{"formula": "PbS2", "sg": "Pa-3", "case": "(001) surface, 10.3 Å film", "xc": "HSE06", "electron affinity [eV]": 2.92}
{"formula": "ordered In0.25Ga0.75P0.25As0.75", "sg": "R3m", "case": "(11-20)-oriented surface, 8.1 Å thick film", "xc": "AM05", "electron affinity [eV]": 3.75}
{"formula": "Ge2Si", "sg": "P-3m1", "case": "(10-10)-oriented surface, H-capped slab of thickness 13.7 Å", "xc": "MS1", "electron affinity [eV]": 3.42}
{"formula": "SiTe2 (silicon ditelluride)", "case": "neutral V_Si center in a sheet, 24-atom host supercell", "xc": "PBEsol", "remark": "doubtful: it relaxed to a cell whose proportions differ from the given one's by over 8%", "electron affinity [eV]": 3.84}
{"formula": "ordered InP0.5Sb0.5", "sg": "C2", "case": "(100)-oriented surface, 4.4 Å thick film", "xc": "HSEsol", "remark": "doubtful: the k-mesh, or the interpolation on it, may be too coarse", "electron affinity [eV]": 3.36}
{"formula": "ordered LiBr0.5I0.5", "sg": "I-42d", "case": "(110)-oriented surface, 8.6 Å thick film", "xc": "PBEsol", "electron affinity [eV]": 2.16}
{"formula": "KS2Ti", "sg": "R3m", "case": "(11-20)-oriented surface, 7.1 Å thick film", "xc": "r²SCAN", "electron affinity [eV]": 1.84}
{"formula": "K2Pb2AsSb", "sg": "P3m1", "case": "(11-20) surface, 8.8 Å film", "xc": "LDA", "electron affinity [eV]": 2.73}